First-principles data

4H-zinc monosulfide by r²SCAN+D3(BJ)-ATM+SOC => calculated largest spacing between adjacent energy levels near the Fermi level 2.775 eV, calculated occupied-unoccupied gap 2.775 eV; vs expt.: band gap = 3.85 eV (4H)
Hf<sub>3</sub>Rh<sub>2</sub>NiInAl<sub>2</sub> in No. 8 by r2SCAN => average DOS within approximately ±0.4 eV of the Fermi level 0.449 states/eV per atom
MnFe<sub>2</sub>Co<sub>2</sub>Ni<sub>7</sub> in No. 115 by PBEsol => unit-cell edge length a 3.505 angstrom, lattice constant c 10.41 angstrom
CrNi<sub>3</sub>Te<sub>4</sub> in No. 215, neutral Va<sub>Cr</sub>, 32-atom supercell, referenced to the pure elements by PET-OMat-S (machine-learned potential) => energy of formation 1.02 eV